Simulation summary

* CN [P-6m2]: PET-OMAD-S (machine-learned potential) energy relative to the Pnnm structure 2941 meV/atom